First-principles data

At the r²SCAN level, Zr6FeSi2 in P-62m shows a plasma frequency of 2.81 eV, a rms Fermi velocity of 2.46 ×10⁵ m/s, a resistivity times mean free path of 16.9 ×10⁻¹⁶ Ω m², a lowest plasma frequency of 2.24 eV, a highest plasma frequency of 3.70 eV and a resistivity times mean free path along best axis of 10.4 ×10⁻¹⁶ Ω m².
At the r²SCAN level, Mn2Pd2Pt in Immm shows a states at the Fermi level of 0.41 per eV per atom.
At the r²SCAN level, VPdAl2 in P4/mmm shows a mean Bader charge (V) of 0.25 e, a mean Bader charge (Pd) of -1.74 e and a mean Bader charge (Al) of 0.74 e.
According to r2SCAN+rVV10, Ca2GeSe3 in Immm has a quadrupole coupling size (Ge) of 4.50 MHz and a highest NQR line (Ge) of 0.719 MHz.
At the r²SCAN level, Ca3MgZn in Pm-3m shows a volume of 30.7 Å³ per atom.
At the r²SCAN level, CuAuS in Cmcm shows a hole mass (along b) of 0.82 m_e, a hole mass (along a) of 0.86 m_e and a hole mass (along c) of 2.7 m_e.
According to r2SCAN+rVV10, Rb2AgRuBr6 in C2/m has a volume of 30.4 Å³ per atom.
According to r²SCAN, Ti3Sn2O10 in Cmm2 has an energy above hull of 36 meV/atom, a cohesive energy of 5.97 eV/atom, a density of 5.40 g/cm³ and a formation energy with spin-orbit coupling of -2.704 eV/atom.
At the r2SCAN+U level, K3CaCr2O8H in C2/m shows a hole mass (at 5° from a) of 15 m_e, a hole mass (at 5° from the normal to the ab plane) of 32 m_e and a hole mass (along b) of 33 m_e.
According to r²SCAN, Y2NiRuAl4 in Amm2 has an elastic constant (C11) of 162 GPa, an elastic constant (C12) of 91.4 GPa, an elastic constant (C13) of 53.9 GPa, an elastic constant (C22) of 179 GPa, an elastic constant (C23) of 62.6 GPa and an elastic constant (C33) of 120 GPa.
According to r²SCAN, Sc3Co2Ni in P4/mmm has a mean Bader charge (Sc) of 1.44 e, a mean Bader charge (Co) of -1.45 e and a mean Bader charge (Ni) of -1.43 e.
At the r²SCAN level, CaMg4Sn2 in P42/mnm shows a mean Bader basin volume (Ca) of 16.9 Å³, a mean Bader basin volume (Mg) of 11.3 Å³ and a mean Bader basin volume (Sn) of 57.4 Å³.